Computed values

trigonal Ga3 Mg3 Pd1 Pt2 [P31m], neutral Ga vacancy defect, relative to the pure elements, supercell of 27 atoms
functional: DFT-PBEsol
energy of formation: 1.54 eV

cubic Au1 In1 Ni4 [F-43m], neutral Ni vacancy defect, relative to the pure elements, supercell of 24 atoms
functional: DFT-PBEsol
remark: doubtful
energy of formation: 0.84 eV